The reaction Al(HCOO)3* → Al vacancy + Al(HCOO)3(g) at a top Al atom (originally bonded to 5 F) on α-AlF3(11-20) (cell area 1.39 nm²) was studied in RPBE//r2SCAN+rVV10 (remark: not checked against measurements; a state may be metastable), where its desorption energy of the volatile etch product equals 2.95 eV.
The reaction Co(dmae)* + Cl* → Co vacancy + CoCl(dmae)(g) (dmae = 2-dimethylaminoethoxide) at a top Co atom (originally bonded to 5 Cl) on CoCl2(10-14) (cell area 1.49 nm²) was studied in HSE06-D3(BJ)//r2SCAN+rVV10 (remark: not checked against measurements; its electronic state is in doubt), where its desorption energy of the volatile etch product equals 3.41 eV.
The reaction Zr(DME)* + 4 F* → Zr vacancy + ZrF4(DME)(g) (DME = 1,2-dimethoxyethane) at a top Zr atom (originally bonded to 6 F; already out on the surface, 6.4 Å from its lattice site) on fluorinated (-111) facet of m-ZrO2 carrying 18.0 F per square nanometre (rebuilt surface, 1.33 nm² simulation cell) was studied in rev-vdW-DF2//r2SCAN+rVV10 (remark: not checked against measurements; includes a rearrangement of the surface; the surface has many rebuilt forms, and lower ones may exist; the surface is metastable, as it has a lower form), where its desorption energy of the volatile etch product equals 2.77 eV.
The reaction Ga(OH)* + 2 F* → Ga vacancy + GaF2(OH)(g) at a top Ga atom (originally bonded to 5 F) on GaF3(01-12) at its fivefold site (2.01 nm² cell) was studied in r2SCAN+rVV10 (remark: not checked against measurements), where its desorption energy of the volatile etch product equals 5.21 eV.
The reaction Pb(OCH3)2* → Pb vacancy + Pb(OCH3)2(g) at a top Pb atom (originally bonded to 7 F) on (111) face of β-PbF2 (cell area 1.35 nm²) was studied in rev-vdW-DF2//r2SCAN+rVV10 (remark: not checked against measurements; may include a rearrangement of the surface; the vacancy's form may be peculiar to r2SCAN+rVV10), where its desorption energy of the volatile etch product equals 2.55 eV.
Within ωB97M-V//r2SCAN+rVV10, the reaction Mg(OiPr)2* → Mg vacancy + Mg(OiPr)2(g) at a top Mg atom (originally bonded to 5 F) on MgF2(110) (1.58 nm² cell) (remark: not checked against measurements; a state may be metastable) is found to have a desorption energy of the volatile etch product of 5.82 eV.